Simulation summary

r²SCAN predicts that tetragonal Ca2ScRh7As3 (space group I-4m2) has an electrons per atom (filled shells, As 4p) of 3.7 and a band centre from the Fermi level (filled shells, As 4p) of -4.28 eV. r2SCAN+U predicts that triclinic Li5Fe3Sn2O10 (space group P-1) has an electrons per atom (filled shells, O 2p) of 5.2 and a band centre from the valence band top (filled shells, O 2p) of -3.91 eV. r2SCAN+U gives tetragonal BiCrGeO6 (space group P4_2nm) an electrons per atom (filled shells, Bi 6s) of 1.0, a band centre from the valence band top (filled shells, Bi 6s) of -9.93 eV, an electrons per atom (filled shells, Bi 6p) of 1.1, a band centre from the valence band top (filled shells, Bi 6p) of -5.21 eV, an electrons per atom (filled shells, Cr 3d) of 4.0 and a band centre from the valence band top (filled shells, Cr 3d) of -2.31 eV. r²SCAN predicts that orthorhombic LaY2Cu4Ge4 (space group Immm) has an electrons per atom (filled shells, Cu 3d) of 9.7, a band centre from the Fermi level (filled shells, Cu 3d) of -3.15 eV, an electrons per atom (filled shells, Ge 4s) of 1.4, a band centre from the Fermi level (filled shells, Ge 4s) of -8.77 eV, an electrons per atom (filled shells, Ge 4p) of 3.3 and a band centre from the Fermi level (filled shells, Ge 4p) of -2.76 eV. r²SCAN predicts that 2H-LiNbSe2 (space group P6_3/mmc) has an electrons per atom (filled shells, Nb 4d) of 4.2, a band centre from the valence band top (filled shells, Nb 4d) of -3.11 eV, an electrons per atom (filled shells, Se 4p) of 4.6 and a band centre from the valence band top (filled shells, Se 4p) of -4.24 eV. r2SCAN+rVV10 predicts that orthorhombic CaLaAgTeSe2 (space group Cmcm) has an electrons per atom (filled shells, Ag 4d) of 9.8, a band centre from the valence band top (filled shells, Ag 4d) of -4.29 eV, an electrons per atom (filled shells, La 5d) of 1.9, an electrons per atom (filled shells, La 4f) of 0.2, a band centre from the valence band top (filled shells, La 4f) of -1.37 eV and an electrons per atom (filled shells, Te 5s) of 1.8. r²SCAN gives Sc3GeTe2 (space group C2/c) an electrons per atom (filled shells, Te 5s) of 1.7, a band centre from the Fermi level (filled shells, Te 5s) of -12.55 eV, an electrons per atom (filled shells, Te 5p) of 4.7 and a band centre from the Fermi level (filled shells, Te 5p) of -4.21 eV. r2SCAN+U gives Na3Ni3AsO8 (space group P-1) an electrons per atom (filled shells, O 2p) of 5.1 and a band centre from the valence band top (filled shells, O 2p) of -3.47 eV. r²SCAN gives orthorhombic NaTl3Nb4O9(PO4)2 (space group Ama2) an electrons per atom (filled shells, Tl 6s) of 1.9, a band centre from the valence band top (filled shells, Tl 6s) of -2.20 eV, an electrons per atom (filled shells, Tl 6p) of 0.5, a band centre from the valence band top (filled shells, Tl 6p) of -2.70 eV, an electrons per atom (filled shells, Nb 4d) of 2.5 and a band centre from the valence band top (filled shells, Nb 4d) of -3.71 eV. r2SCAN+rVV10 predicts that hexagonal indium(II) sulfide (space group P6_3/mmc) has an electrons per atom (filled shells, In 5s) of 1.1, a band centre from the valence band top (filled shells, In 5s) of -5.67 eV, an electrons per atom (filled shells, In 5p) of 1.6, an electrons per atom (filled shells, S 3p) of 4.6 and a band centre from the valence band top (filled shells, S 3p) of -2.91 eV. r²SCAN predicts that tetragonal NiIr2Zn5 (space group I4/mmm) has an electrons per atom (filled shells, Ni 3d) of 9.1, a band centre from the Fermi level (filled shells, Ni 3d) of -1.65 eV, an electrons per atom (filled shells, Ir 5d) of 8.6, a band centre from the Fermi level (filled shells, Ir 5d) of -2.89 eV, an electrons per atom (filled shells, Zn 3d) of 10 and a band centre from the Fermi level (filled shells, Zn 3d) of -7.64 eV. r²SCAN predicts that tetragonal La2AgZn4Si3 (space group P-4m2) has an electrons per atom (filled shells, La 5d) of 2.5, a band centre from the Fermi level (filled shells, La 5d) of -2.80 eV, an electrons per atom (filled shells, La 4f) of 0.2, a band centre from the Fermi level (filled shells, La 4f) of -2.03 eV, an electrons per atom (filled shells, Ag 4d) of 9.8 and a band centre from the Fermi level (filled shells, Ag 4d) of -5.35 eV. r²SCAN gives rhombohedral CaZr2Ni9 (space group R-3m) an electrons per atom (filled shells, Zr 4d) of 3.2, a band centre from the Fermi level (filled shells, Zr 4d) of -2.78 eV, an electrons per atom (filled shells, Ni 3d) of 8.9 and a band centre from the Fermi level (filled shells, Ni 3d) of -2.07 eV. r²SCAN predicts that monoclinic Ba2Ta6O15(SeO3)2 (space group C2/m) has an electrons per atom (filled shells, Ba 5p) of 5.9, a band centre from the valence band top (filled shells, Ba 5p) of -10.38 eV, an electrons per atom (filled shells, Ta 5d) of 2.3, a band centre from the valence band top (filled shells, Ta 5d) of -3.64 eV, an electrons per atom (filled shells, Se 4p) of 2.1 and a band centre from the valence band top (filled shells, Se 4p) of -4.85 eV. r2SCAN+rVV10 gives monoclinic Sr4Ge2Bi5 (space group P2/m) an electrons per atom (filled shells, Bi 6p) of 3.8 and a band centre from the Fermi level (filled shells, Bi 6p) of -2.29 eV. r²SCAN gives monoclinic Sr4GeBi (space group C2/c) an electrons per atom (filled shells, Ge 4s) of 1.8, a band centre from the Fermi level (filled shells, Ge 4s) of -7.86 eV, an electrons per atom (filled shells, Ge 4p) of 4.1, a band centre from the Fermi level (filled shells, Ge 4p) of -1.57 eV, an electrons per atom (filled shells, Bi 6s) of 1.9 and a band centre from the Fermi level (filled shells, Bi 6s) of -10.89 eV. r2SCAN+rVV10 gives Ba6Bi2NF (space group Fm-3m) an electrons per atom (filled shells, N 2p) of 4.7, a band centre from the Fermi level (filled shells, N 2p) of -2.69 eV, an electrons per atom (filled shells, F 2p) of 5.6 and a band centre from the Fermi level (filled shells, F 2p) of -7.95 eV. r²SCAN gives orthorhombic Y6Cu2In (space group Immm) an electrons per atom (filled shells, In 5p) of 2.7 and a band centre from the Fermi level (filled shells, In 5p) of -1.70 eV. r²SCAN gives monoclinic Cs3LuV2O8 (space group P2_1/m) an electrons per atom (filled shells, Cs 5p) of 5.9, a band centre from the valence band top (filled shells, Cs 5p) of -6.39 eV, an electrons per atom (filled shells, Lu 5d) of 1.2, a band centre from the valence band top (filled shells, Lu 5d) of -2.44 eV, an electrons per atom (filled shells, Lu 4f) of 14 and a band centre from the valence band top (filled shells, Lu 4f) of -1.50 eV. r²SCAN predicts that tetragonal SrMnAuP (space group P4/nmm) has an electrons per atom (filled shells, Mn 3d) of 5.6, a band centre from the Fermi level (filled shells, Mn 3d) of -3.70 eV, an electrons per atom (filled shells, Au 5d) of 9.8, a band centre from the Fermi level (filled shells, Au 5d) of -4.63 eV, an electrons per atom (filled shells, P 3p) of 4.5 and a band centre from the Fermi level (filled shells, P 3p) of -3.92 eV. r2SCAN+U predicts that trigonal CoRuAsO6 (space group P-31c) has an electrons per atom (filled shells, Co 3d) of 7.1, a band centre from the valence band top (filled shells, Co 3d) of -2.81 eV, an electrons per atom (filled shells, Ru 4d) of 5.6, a band centre from the valence band top (filled shells, Ru 4d) of -4.14 eV, an electrons per atom (filled shells, As 4s) of 0.7 and a band centre from the valence band top (filled shells, As 4s) of -9.84 eV. r²SCAN gives hexagonal Zr4InC2Bi (space group P-6m2) an electrons per atom (filled shells, C 2p) of 3.3, a band centre from the Fermi level (filled shells, C 2p) of -3.43 eV, an electrons per atom (filled shells, Bi 6s) of 1.7, a band centre from the Fermi level (filled shells, Bi 6s) of -11.75 eV, an electrons per atom (filled shells, Bi 6p) of 3.4 and a band centre from the Fermi level (filled shells, Bi 6p) of -3.64 eV. r²SCAN gives monoclinic Ca3La2Au2 (space group C2/m) an electrons per atom (filled shells, La 5d) of 2.5, a band centre from the Fermi level (filled shells, La 5d) of -1.15 eV, an electrons per atom (filled shells, La 4f) of 0.1, a band centre from the Fermi level (filled shells, La 4f) of -1.50 eV, an electrons per atom (filled shells, Au 5d) of 9.7 and a band centre from the Fermi level (filled shells, Au 5d) of -4.93 eV. r²SCAN predicts that Zr2FePt3Si4 (space group P-4m2) has an electrons per atom (filled shells, Zr 4d) of 3.1, a band centre from the Fermi level (filled shells, Zr 4d) of -2.45 eV, an electrons per atom (filled shells, Fe 3d) of 6.9, a band centre from the Fermi level (filled shells, Fe 3d) of -1.97 eV, an electrons per atom (filled shells, Pt 5d) of 8.9 and a band centre from the Fermi level (filled shells, Pt 5d) of -4.85 eV.